Calculated properties

Within DFT (PBEsol), orthorhombic NiPS (Pca2_1) (remark: without LO-TO splitting) is found to have a highest phonon wavenumber at q = 0 (without LO–TO splitting) of 410 cm⁻¹. Within WC, the point defect Si_In in trigonal SnInBaH (P3m1) (1-in-9 replacement) (remark: doubtful: it includes the strain energy of another functional's geometry) is found to have a substitutional energy of 0.60 eV. Within r2SCAN-L, Zn substituting for Tl in YbPdTl (P31m) (1 in 9) (remark: doubtful) is found to have a density of states within about 0.4 eV of the Fermi energy of 0.428 states/eV per atom. Within r2SCAN meta-GGA, a sheet of InSb2S4F is found to have a CBM depth below vacuum of 4.07 eV. Within HSE06 hybrid DFT, a neutral V-on-Ir antisite (next to 8 Ir, 2 Rh and 2 V) in VIr6Rh (P4/mmm) (32-atom cell) is found to have a density of states within about 0.4 eV of the Fermi energy of 0.640 states/eV per atom. The point defect Ga_As^0 (site 4 of 6) in rhombohedral Ga5In2As6Sb (R3m) (42-atom simulation cell, with respect to the elemental phases) was studied in r2SCAN meta-GGA, where its energy of formation equals 2.09 eV. Within r2SCAN meta-GGA, wurtzite-stannite HgAg2GeS4 is found to have an electron effective mass of 0.12 m_e. Within r2SCAN meta-GGA, the (010) surface of Rb2PdO2 (Immm) (6.1 Å film) is found to have an ionization energy of 1.03 eV. The point defect V_Si^0 (next to 1 Ge and 3 Si) in orthorhombic GeSi2 (Pmna) (24-atom supercell) was studied in r2SCAN meta-GGA, where its avg. 1NN radial relaxation around the defect (+ outward, − inward) equals -0.528 angstrom and its largest displacement magnitude among host-lattice atoms equals 2.121 angstrom. Within HSE06 hybrid DFT, a (110)-oriented tetragonal NbGaO4 surface (I4_1md) (7.0 Å thick film) is found to have a calculated band gap of 4.60 eV. A neutral Ag-on-Na antisite (site 2 of 2) in Na2AgPbCl6 (R3) (30-atom cell) was studied in r2SCAN meta-GGA, where its avg. 1NN radial relaxation around the defect (+ outward, − inward) equals -0.053 angstrom and its largest displacement magnitude among host-lattice atoms equals 0.079 angstrom. Within DFT (PBEsol), tetragonal InScY2N (P4/mmm) (remark: doubtful: the cell and its end members may not have kept one structure) is found to have an alloy formation enthalpy from the Pm-3m parent compounds Sc3InN and Y3InN of 20.11 meV atom⁻¹. The point defect V_Mg^0 in cubic GaMg6O8 (Fm-3m) (30-atom simulation cell, with respect to the elemental phases) was studied in r2SCAN meta-GGA, where its energy of formation equals 9.69 eV. Within rVV10, the point defect V_Br^0 (next to 1 Cu) in monoclinic ZrCuBr6 (C2) (32-atom simulation cell, with respect to the elemental phases) is found to have an energy of formation of 1.15 eV. tetragonal Mo10B4AsP (I422) was studied in HSE06 hybrid DFT, where its formation energy equals -0.39 eV per atom. Within WC, a (110)-oriented orthorhombic PdNaKSe2 surface (Cmc2_1) (7.1 Å thick film) (remark: doubtful: it includes the strain energy of another functional's geometry) is found to have a surface energy of 0.80 J m-2.